First-principles data

Formula	Symmetry	Case	Functional	Result
MgZnO2	Pmc21	Cu interstitial defect (Cu_i), atomically ordered alloy	r2SCAN	distance between Cu and its nearest neighbor O in the +2 charge state 2.00 Å
hafnon (HfSiO4)	-	substitutional Cu on the Hf site (CuHf)	r2SCAN	distance between Cu and its nearest neighbor O in the -3 charge state 2.17 Å; magnitude of the Cu displacement from its lattice site for defect charge -3 0.01 Å